Bi6Sb2AsPO8Cl2 [P1]; DFT (PBE); electron band mass 0.35 mₑ
B2 rubidium bromide(110) surface, 14.4 Å thin film; PBE+D3 (remark: doubtful: it includes the strain energy of another functional's geometry); surface energy σ 0.30 J m-2